{"formula": "tetragonal ZnNiY2", "sg": "#123", "xc": "DFT-HSE06", "remark": "doubtful", "mean Fermi speed [10⁵ m/s]": 5.847}
{"formula": "rhombohedral Y2TeS", "sg": "#160", "xc": "WC", "mean Fermi speed [10⁵ m/s]": 3.172}
{"formula": "tetragonal MgAgSr2", "sg": "#123", "case": "on the lattice of Sr2AgZn", "xc": "DFT-HSE06", "remark": "doubtful", "mean Fermi speed [10⁵ m/s]": 5.463}
{"formula": "cubic MgCa2Ba", "sg": "#225", "xc": "DFT-PBEsol", "remark": "doubtful", "mean Fermi speed [10⁵ m/s]": 3.292}
{"formula": "rhombohedral SnCoLa2", "sg": "#160", "xc": "DFT-HSE06", "mean Fermi speed [10⁵ m/s]": 2.343}
{"formula": "hexagonal LaBa", "sg": "#187", "xc": "DFT-PBEsol", "remark": "doubtful", "mean Fermi speed [10⁵ m/s]": 2.354}
{"formula": "BaSrF2", "sg": "R-3m", "case": "+1.5% biaxial strain in the (0001) plane", "xc": "DFT-r2SCAN", "remark": "doubtful", "mean Fermi speed [10⁵ m/s]": 2.740}
{"formula": "rhombohedral ZnSi", "sg": "#166", "case": "on the lattice of ZnAl", "xc": "DFT-PBEsol", "remark": "doubtful", "mean Fermi speed [10⁵ m/s]": 10.96}
{"formula": "NiAs-type scandium monotelluride", "sg": "#194", "xc": "DFT-HSE06", "remark": "doubtful", "mean Fermi speed [10⁵ m/s]": 4.719}
{"formula": "γ-CuTi-type AgTi", "xc": "DFT-HSE06", "remark": "doubtful", "mean Fermi speed [10⁵ m/s]": 4.334}
{"formula": "ZrGa2In", "sg": "P4/mmm", "xc": "DFT (LDA)", "remark": "doubtful", "mean Fermi speed [10⁵ m/s]": 6.423}
{"formula": "tetragonal PtMoW2", "sg": "#123", "xc": "DFT (LDA)", "remark": "doubtful", "mean Fermi speed [10⁵ m/s]": 6.110}